DFT results

1. RbSc2Cl2F5 [I4/mmm], temperature: 200: Boltzmann equation in PET-MAD, on a structure that the potential relaxed and DFT didn't isotropic average of the lattice thermal conductivity κ_l at 200 K from MLP-based BTE calculations 3.20 W/m·K, largest eigenvalue of the κ_l tensor at 200 K (MLIP + BTE) 4.69 W/m·K, average lattice thermal conductivity without isotope scattering at 200 K from the Boltzmann transport equation with a machine-learned interatomic potential 3.22 W/m·K, mean relative phonon linewidth at 200 K (BTE, machine-learning potential) 4.4 %, coherence (tunnelling) conductivity normalised to total κ_L at 200 K (BTE, MLIP force constants) 7 %, 4ph share of the total scattering rate of heat-carrying phonons at 200 K (phonon BTE with an ML potential) 12 %
2. orthorhombic LaYO3 [Pnma, orthorhombic], temperature: 200: Boltzmann equation in PET-MAD, on a structure that the potential relaxed and DFT didn't isotropic average of the lattice thermal conductivity κ_l at 200 K from MLP-based BTE calculations 1.93 W/m·K, largest eigenvalue of the κ_l tensor at 200 K (MLIP + BTE) 2.00 W/m·K, smallest principal value of the MLIP-based BTE lattice thermal conductivity tensor at 200 K 1.82 W/m·K, lattice thermal conductivity anisotropy ratio κ_max/κ_min at 200 K (BTE, machine-learned potential) 1.10, average lattice thermal conductivity without isotope scattering at 200 K from the Boltzmann transport equation with a machine-learned interatomic potential 1.93 W/m·K, mean relative phonon linewidth at 200 K (BTE, machine-learning potential) 6.6 %